Computed values

| crystal | space group | case | theory | remark | result |
|---|---|---|---|---|---|
| Ag3Cu7 | P4/mmm | (101)-oriented surface, d_slab = 5.6 Å | r2SCAN | doubtful | mean density of states in a window of roughly ±0.2 eV centred on EF 0.347 states/eV per atom |
| HfIn2 | I4_1/amd | - | WC | - | mean density of states in a window of roughly ±0.4 eV centred on EF 0.389 states/eV per atom |
| Zr15TaAu4C8As4 | P3m1 | - | r2SCAN | - | cell length a 6.812 Å; unit-cell edge length c 13.22 Å |
| Co4PtNi2 | R3m | - | PBEsol | - | lowest optical-branch frequency at the BZ center (negative for an imaginary mode) 58.59 1/cm |
| BaMnCoP2 | - | (100) slab, roughly 8 Å in thickness, outermost Mn sites occupied by Cu | PBEsol+DMFT | - | maximum long-time d-shell magnetic moment in the paramagnetic phase 0.843 μB; instantaneous d-shell moment (maximum over sites) 2.121 μB; quasiparticle mass enhancement 1.470 |
| SrPtAuSn2 | P4/nmm | (100) surface, 9.4 Å film | TASK | - | electron work function 3.62 eV |
| CaCuO2 | P4/mmm | - | LDA | - | mean density of states in a window of roughly ±0.4 eV centred on EF 0.206 states/eV per atom |
| Ti11SbAl4C8 | Aem2 | far pair | LDA | - | mean density of states in a window of roughly ±0.4 eV centred on EF 0.372 states/eV per atom |
| UPb2 | Cmmm | - | LDA | doubtful: it includes the strain energy of another functional's geometry | E_f 0.33 eV atom⁻¹ |
| RhIn5 | I4/mcm | point defect Sn(In) (10-fold site), on 1 of 20 sublattice sites | PBEsol | - | substitutional energy 0.06 eV |
| Y2Cu3GaGe4 | C222 | - | HSE06 | - | mean density of states in a window of roughly ±0.4 eV centred on EF 0.155 states/eV per atom |
| MoPd3 | R-3m | (11-20)-oriented surface, d_slab = 6.9 Å | PET-OMat-S (machine-learned potential) | - | γ_surf 1.81 J/m^2 |
| NiIn2Te4 | I-4 | point defect Sb(Te), on 1 of 20 sublattice sites | PET-OMat-S (machine-learned potential) | - | substitutional energy 0.64 eV |
| VB | P21/m | - | MS-PBEl | - | mean density of states in a window of roughly ±0.4 eV centred on EF 0.308 states/eV per atom |
| LaZrN2 | R-3m | - | r2SCAN+rVV10 | - | mean density of states in a window of roughly ±0.4 eV centred on EF 0.269 states/eV per atom |
| CoNi3Au2Cu2N2 | Fmmm | - | PBEsol+DMFT | - | calculated Eg 0.00 eV |